{"formula": "polar orthorhombic (Pca21) Hf0.5Zr0.5O2 with Al on 3.12% of the cation sites and P on 3.12% of the cation sites", "case": "stress-free, one quasi-random Hf15Zr15AlPO64 cell, single domain, axis 1 the long one and 3 along the polarization as counted from fluorite", "xc": "r2SCAN+rVV10", "remark": "not checked against measurements", "piezoelectric coefficient e33 [C/m²]": -1.44, "piezoelectric coefficient e31 [C/m²]": -1.67, "piezoelectric coefficient e32 [C/m²]": -1.50, "piezoelectric coefficient e15 [C/m²]": -0.28, "piezoelectric coefficient e24 [C/m²]": 0.58}
{"formula": "polar orthorhombic (Pca2_1) Hf0.5Zr0.5O2, Mg on 3.12% of cation sites, compensating O vacancies on 1.56% of O sites, uncompensated O vacancies on 1.56% of O sites", "case": "stress-free, one quasi-random Zr16Hf15MgO62 cell, single domain, axis 1 the long one and 3 along the polarization as counted from fluorite", "xc": "DFT (LDA)", "remark": "not checked against measurements", "piezoelectric coefficient e33 [C/m²]": -1.40, "piezoelectric coefficient e31 [C/m²]": -0.76, "piezoelectric coefficient e32 [C/m²]": -1.29, "piezoelectric coefficient e15 [C/m²]": -0.02, "piezoelectric coefficient e24 [C/m²]": 0.87}
{"formula": "wurtzite GaN alloyed with Zn and Sn at 25% and 25% of the cation sites, respectively", "case": "stress-free, one quasi-random Ga24Zn12Sn12N48 cell, single domain", "xc": "DFT-r2SCAN", "remark": "not checked against measurements; the gap is narrow, which makes responses unsure", "piezoelectric coefficient e33 [C/m²]": 0.95, "piezoelectric coefficient e31 [C/m²]": -0.46, "piezoelectric coefficient e15 [C/m²]": -0.32, "e31,eff of a substrate-clamped thin film [C/m²]": -0.73}
{"formula": "wurtzite ZnO with 25% Cd on the cation sublattice", "case": "(0001) film at 0% biaxial strain, one quasi-random Zn36Cd12O48 cell, single domain", "xc": "r2SCAN+rVV10", "remark": "not checked against measurements", "piezoelectric coefficient e33 [C/m²]": 1.46, "piezoelectric coefficient e31 [C/m²]": -0.68, "piezoelectric coefficient e15 [C/m²]": -0.54, "e31,eff of a substrate-clamped thin film [C/m²]": -1.57}
{"formula": "polar orthorhombic (Pca21) Hf0.5Zr0.5O2 with Sc on 6.25% of the cation sites and H on 3.12% of the anion sites", "case": "stress-free, one quasi-random Hf15Zr15Sc2O62H2 cell, single domain, axis 1 the long one and 3 along the polarization as counted from fluorite", "xc": "DFT-r2SCAN", "remark": "not checked against measurements", "piezoelectric coefficient e33 [C/m²]": -1.20, "piezoelectric coefficient e31 [C/m²]": -1.71, "piezoelectric coefficient e32 [C/m²]": -1.57, "piezoelectric coefficient e15 [C/m²]": -0.28, "piezoelectric coefficient e24 [C/m²]": 0.59}
{"formula": "Zn0.67Mg0.33O (wurtzite), Si content 2.08% of cation sites, compensating cation vacancies 2.08% of cation sites", "case": "stress-free, one quasi-random Zn30Mg16SiO48 cell, single domain", "xc": "DFT-PBEsol", "remark": "not checked against measurements", "piezoelectric coefficient e33 [C/m²]": 1.41, "piezoelectric coefficient e31 [C/m²]": -0.62, "piezoelectric coefficient e15 [C/m²]": -0.45, "e31,eff of a substrate-clamped thin film [C/m²]": -1.37}
{"formula": "Pca2₁ HfO2 with 3.12% Al on cation sites and 1.56% H on anion sites", "case": "stress-free, one quasi-random Hf31AlO63H cell, single domain, axis 1 the long one and 3 along the polarization as counted from fluorite", "xc": "DFT-PBEsol", "remark": "not checked against measurements", "piezoelectric coefficient e33 [C/m²]": -1.48, "piezoelectric coefficient e31 [C/m²]": -1.65, "piezoelectric coefficient e32 [C/m²]": -1.46, "piezoelectric coefficient e15 [C/m²]": -0.27, "piezoelectric coefficient e24 [C/m²]": 0.68}
{"formula": "polar orthorhombic (Pca21) ZrO2 with Al on 3.12% of the cation sites and Cl on 1.56% of the anion sites", "case": "stress-free, one quasi-random Zr31AlO63Cl cell, single domain, axis 1 the long one and 3 along the polarization as counted from fluorite", "xc": "DFT (LDA)", "remark": "not checked against measurements", "piezoelectric coefficient e33 [C/m²]": -1.93, "piezoelectric coefficient e31 [C/m²]": -1.48, "piezoelectric coefficient e32 [C/m²]": -1.90, "piezoelectric coefficient e15 [C/m²]": -0.24, "piezoelectric coefficient e24 [C/m²]": 0.75}